Computed values

1. amorphous In-Ga-O with In:Ga = 2:1, In atom (bonded to 5 O at 2.05 to 2.60 Å), defect-free, melt-quenched sample 2: r2SCAN with semicore states (remark: such values missed their lab check, which had only other elements; a learned potential made the glass) ¹¹⁵In quadrupolar coupling constant C_Q 201 MHz
2. In-Ga-Zn oxide (amorphous, 4:2:3 metal atomic ratio), In atom (bonded to 6 O; 2.34 Å from the defect) at interstitial H (charge -1; as a hydroxyl; nearest metals In at 2.3 Å, Zn at 2.5 Å, In at 2.6 Å, Zn at 2.8 Å and In at 2.9 Å): HSE06 on r2SCAN geometries (remark: such values missed their lab check, which had only other elements; a learned potential made the glass; metals trap two of the electrons, and in HSE06 such forms are almost never as stable as charge +1; includes a lasting rearrangement of the glass) ¹¹⁵In quadrupolar coupling constant C_Q 202 MHz
3. In-Ga-Zn oxide (amorphous, 2:1:2 metal atomic ratio), In atom (bonded to 6 O; 2.61 Å from the defect) at an O vacancy (charge 0; the missing O was bonded to 2 In and 2 Zn; nearest metals Zn at 1.6 Å, Zn at 1.7 Å, In at 1.9 Å, In at 2.6 Å and Ga at 3.4 Å): r2SCAN meta-GGA (remark: such values missed their lab check, which had only other elements; a learned potential made the glass) ¹¹⁵In quadrupolar coupling constant C_Q -234 MHz, quadrupolar asymmetry 0.88
4. amorphous In2O3, In atom (bonded to 5 O at 2.05 to 2.24 Å), defect-free, quenched sample 1: r2SCAN meta-GGA (remark: such values missed their lab check, which had only other elements; a learned potential made the glass) ¹¹⁵In quadrupolar coupling constant C_Q -277 MHz, quadrupolar asymmetry 0.56
5. amorphous In-Zn oxide (In:Zn = 1:2), In atom (bonded to 4 O; to 5 O without the defect; 2.40 Å from the defect) at an O vacancy (charge +2; the missing O was bonded to 3 In and 2 Zn; nearest metals Zn at 2.2 Å, In at 2.4 Å, In at 2.4 Å, Zn at 2.4 Å and In at 2.6 Å): HSE06 on r2SCAN geometries (remark: such values missed their lab check, which had only other elements; a learned potential made the glass; the sign means little, as η is near 1) ¹¹⁵In quadrupolar coupling constant C_Q 192 MHz
6. a-InGaZnO4, In atom (bonded to 5 O at 2.04 to 2.17 Å), defect-free, melt-quenched sample 1: HSE06 on r2SCAN geometries (remark: such values missed their lab check, which had only other elements; a learned potential made the glass) ¹¹⁵In quadrupolar coupling constant C_Q -171 MHz
7. amorphous In-Ga oxide (In:Ga = 3:1), In atom (with a share of the trapped electrons; neighbours O at 2.10, 2.12, 2.21, 2.30 and 2.40 Å; nearest metal In at 2.80 Å; 2.69 Å from the defect) at interstitial H (charge -1; as a hydroxyl; nearest metals In at 2.7 Å, In at 2.7 Å, In at 2.7 Å, In at 2.8 Å and In at 2.9 Å): r2SCAN meta-GGA (remark: such values missed their lab check, which had only other elements; a learned potential made the glass; it may ionize in a larger cell; metals trap two of the electrons, and in HSE06 such forms are almost never as stable as charge +1; the sign means little, as η is near 1) ¹¹⁵In quadrupolar coupling constant C_Q 237 MHz, quadrupolar asymmetry 0.87
8. In-Ga-Zn oxide (amorphous, 3:1:1 metal atomic ratio), In atom (bonded to 5 O; 3.89 Å from the defect) at an O vacancy (charge 0; the missing O was bonded to 2 In and 1 Ga; nearest metals Ga at 1.6 Å, In at 1.9 Å, In at 2.6 Å, In at 3.5 Å and In at 3.7 Å): HSE06 on r2SCAN geometries (remark: such values missed their lab check, which had only other elements; a learned potential made the glass; it may ionize in a larger cell) ¹¹⁵In quadrupolar coupling constant C_Q 142 MHz
9. In-Ga-Zn oxide (amorphous, 2:1:1 metal atomic ratio), In atom (bonded to 6 O; 3.92 Å from the defect) at an O vacancy holding one H (charge +1; as H on metal; the missing O was bonded to 3 In and 1 Ga; nearest metals In at 2.0 Å, Ga at 2.0 Å, In at 2.7 Å, In at 3.3 Å and Ga at 3.6 Å): r2SCAN meta-GGA (remark: such values missed their lab check, which had only other elements; a learned potential made the glass) ¹¹⁵In quadrupolar coupling constant C_Q 204 MHz, quadrupolar asymmetry 0.44
10. amorphous In-Zn-O with In:Zn = 1:5, In atom (neighbours O at 2.12, 2.16, 2.19 and 2.32 Å; H at 1.82 Å; nearest metal Zn at 3.06 Å; 1.82 Å from the defect) at an O vacancy holding one H (charge +1; as H on metal; the missing O was bonded to 3 In; nearest metals In at 2.1 Å, In at 2.2 Å, In at 2.9 Å, In at 3.5 Å and Zn at 3.6 Å): LAK on r2SCAN geometries (remark: such values missed their lab check, which had only other elements; a learned potential made the glass) ¹¹⁵In quadrupolar coupling constant C_Q 284 MHz, quadrupolar asymmetry 0.68
11. In-Ga-Zn oxide (amorphous, 5:1:6 metal atomic ratio), In atom (bonded to 6 O at 2.12 to 2.52 Å), defect-free, melt-quenched sample 1: r2SCAN meta-GGA (remark: such values missed their lab check, which had only other elements; a learned potential made the glass) ¹¹⁵In quadrupolar coupling constant C_Q -203 MHz, quadrupolar asymmetry 0.82
12. In-Ga-Zn oxide (amorphous, 1:1:2 metal atomic ratio), In atom (bonded to 5 O at 2.05 to 2.18 Å), defect-free, melt-quenched sample 2: r2SCAN with semicore states (remark: such values missed their lab check, which had only other elements; a learned potential made the glass) ¹¹⁵In quadrupolar coupling constant C_Q 362 MHz
13. amorphous In-Ga-Zn oxide (In:Ga:Zn = 10:1:1), In atom (bonded to 6 O at 2.15 to 2.32 Å), defect-free, quenched sample 1: r2SCAN meta-GGA (remark: such values missed their lab check, which had only other elements; a learned potential made the glass; the sign means little, as η is near 1) ¹¹⁵In quadrupolar coupling constant C_Q 139 MHz, quadrupolar asymmetry 0.98
14. In-Ga-Zn oxide (amorphous, 3:1:2 metal atomic ratio), In atom (bonded to 5 O; 2.92 Å from the defect) at an O vacancy (charge 0; the missing O was bonded to 3 In and 1 Zn; nearest metals Zn at 1.6 Å, In at 1.9 Å, In at 2.5 Å, In at 2.9 Å and In at 3.1 Å): LAK on r2SCAN geometries (remark: such values missed their lab check, which had only other elements; a learned potential made the glass; it may ionize in a larger cell) ¹¹⁵In quadrupolar coupling constant C_Q 277 MHz
15. In-Ga-Zn oxide (amorphous, 1:3:2 metal atomic ratio), In atom (bonded to 6 O; to 5 O without the defect; 2.66 Å from the defect) at interstitial H (charge -1; as a hydroxyl; nearest metals Ga at 2.4 Å, In at 2.7 Å, In at 2.8 Å, Ga at 3.1 Å and Zn at 3.4 Å): r2SCAN meta-GGA (remark: such values missed their lab check, which had only other elements; a learned potential made the glass; metals trap two of the electrons, and in HSE06 such forms are almost never as stable as charge +1) ¹¹⁵In quadrupolar coupling constant C_Q -121 MHz, quadrupolar asymmetry 0.71
16. amorphous In-Zn oxide (In:Zn = 1:1), In atom (bonded to 6 O; 3.82 Å from the defect) at an O vacancy holding two H (charge 0; as two H on metals; the missing O was bonded to 4 In; nearest metals In at 2.1 Å, In at 2.2 Å, In at 2.2 Å, In at 2.3 Å and Zn at 3.5 Å): HSE06 on r2SCAN geometries (remark: such values missed their lab check, which had only other elements; a learned potential made the glass) ¹¹⁵In quadrupolar coupling constant C_Q 143 MHz